Computed values

MoOCl₄/Si(100)-p(2×2), clean surface with buckled dimers, molecularly adsorbed at 0.85 per nm² | ωB97M-V//r2SCAN+rVV10 (remark: the same calculation in r2SCAN+rVV10 missed its lab check; partly dissociated, with a bond stretched by over 18%; at best metastable, as a reacted form is lower in r2SCAN+rVV10) | adsorption energy (negative if bound): -5.67 eV
a shorted capacitor of wurtzite AlN (0001) between O-ended IrO2(100) electrodes, 8 cation planes thick, rutile IrO2 strained to fit the film, single domain, planes counted from the interface that the polarization points away from | r2SCAN+rVV10 (remark: not checked against measurements; an electrode reconstructed; an interface reacted) | out-of-plane polar cation–anion displacement δ_z in cation plane 7: 0.58 angstrom | out-of-plane polar cation–anion displacement δ_z in cation plane 8: 0.41 angstrom
P at the Σ3 (112)[1-10] symmetric tilt grain boundary in fcc Rh, most stable site, one solute atom per 0.71 nm² | r2SCAN | shortest P–Rh interatomic distance involving the solute: 2.19 angstrom | net Bader charge of the P solute: 0.26 e | atomic volume of the P solute (Voronoi): 10.5 Å³
bare Cu(111), ordered monolayer of the phosphonic acid C10H6F17O3P (R-PO(OH)2 → RPO3* + H2, R = 1H,1H,2H,2H-perfluorodecyl), 3.04 molecules per nm², 1 per cell | rev-vdW-DF2 (remark: this kind of calculation missed its lab check; such tilts were far too large) | angle between the chain axis and the surface normal: 42 deg
W substituting for one Co atom at a depth of 3.0 Å in Co/Si-terminated CoSi(100) | RPBE on rescaled rev-vdW-DF2 geometries (remark: the same calculation in rev-vdW-DF2 missed its lab check on pure metals; the clean slab may be magnetic) | substitution energy of W for Co relative to solid W and ferromagnetic bulk Co: 2.07 eV
beta-MgPd₃ | PBEsol (remark: not checked against measurements) | squared Drude plasma energy: 35.9 eV²
gaseous BFI⁺, singlet, cation of: fluoroiodoboron | ωB97X-D3(BJ) | r(B-F): 1.239 angstrom | r(B-I): 1.961 angstrom | θ_F-B-I: 180 deg
bond scission of adsorbed N₂O that gives N₂* and O* on nickel (111) | RPBE//rev-vdW-DF2 | TS energy vs. gas-phase reactant: 0.55 eV
gaseous RuMe(CO), name: carbonyl(methyl)ruthenium | ωB97M-V without VV10//ωB97X-D3(BJ) (remark: not checked against measurements) | orientationally averaged static electronic polarizability: 10.2 Å³
Si₂Zr [Cmcm], H bound to the Si vacancy, lowest-energy Si site, H coordinated by 2 Zr and 2 Si, vacancy formation energy included, H referenced to H₂ gas and Si to the pure element | r2SCAN (remark: not checked against measurements) | solution energy without ZPE correction: 0.87 eV | solution energy E_sol including zero-point energy: 0.88 eV
H₃PO₄-promoted Si–N hydrolysis of the silicon nitride model cluster Si(NHSiH₃)₃-NH₂ in water, associative pathway, 3 additional explicit waters, etchant concentration 1 mol/L | ωB97M-V/C-PCM//B3LYP-D4 (remark: this method missed its lab check) | Gibbs energy change ΔG for forming the prereaction complex from the separated reactants at 25 °C: -0.7 kJ/mol | G_rel of the 1st TS (forming Si–O bond, 25 °C, zero at separated reactants): 38.5 kJ/mol | Gibbs free energy of the first intermediate (adduct) relative to the separated reactants at 25 °C: -5.3 kJ/mol | G(TS2, 2 H transfers) − G(separated reactants) at 25 °C: 31.2 kJ/mol | relative free energy at 25 °C of the adduct formed as the second intermediate, with the sum of the isolated reactants set to zero: -6.7 kJ/mol | ΔG(TS3, Si–O formation) vs. separated reactants at 25 °C: 28.2 kJ/mol
gas-phase reaction SiH3Br → SiH2Br + H | ωB97M-V//PBE0-D3(BJ) (remark: not checked against measurements) | 298 K enthalpy of reaction: 382.6 kJ/mol